Calculated properties

Compound, Symmetry, Theory, Computed least direct gap [eV]
LiPbF3, P4mm, HSE06 hybrid DFT, 5.51